First-principles data

Calculations on a Mg substitutional on Al adjacent to an Al-site vacancy in wurtzite AlN (space group P63mc) (charge -1, spin 3/2, about Cs symmetry, nucleus: Al with 4 N at 1.87 to 1.89 Å, 3.74 Å from the atom with the most spin, mean of 2 alike) with HSE06 yield a quadrupole coupling eQVzz/h of ²⁷Al of -3.27 MHz, a field-gradient asymmetry η of 0.79, a net spin on the atom (in its Voronoi cell) of -0.001 electrons, a net s spin on the atom (in its PAW sphere) of -0.003 electrons, a net p spin on the atom (in its PAW sphere) of -0.005 electrons and a net d spin on the atom (in its PAW sphere) of 0.004 electrons.